{"compound": "LiAl4O5(OH)3", "space_group": "Cm, #8", "method": "DFT (r2SCAN)", "static dielectric constant": 9.3}
{"compound": "WO2(SeO3)", "space_group": "P21/c", "method": "r²SCAN+D4", "static dielectric constant": 20.1}
{"compound": "La2O2Te", "space_group": "P-3m1", "method": "DFT (r2SCAN)", "static dielectric constant": 16.7}
{"compound": "Rb4Re2O9", "space_group": "C2/c, #15", "method": "r²SCAN0", "static dielectric constant": 6.8}
{"compound": "CsCuZnTiSe4", "space_group": "Pc, #7", "method": "HSEsol", "static dielectric constant": 7.3}
{"compound": "CaSn3Te4", "space_group": "R3m, #160", "method": "r²SCAN+rVV10", "static dielectric constant": 462.0}
{"compound": "MgGa(CN2)2F", "space_group": "P-1, #2", "method": "r²SCANh", "static dielectric constant": 8.7}
{"compound": "K7BaHfNb7O24", "space_group": "R3m, #160", "method": "DFT (r2SCAN)", "static dielectric constant": 34.1}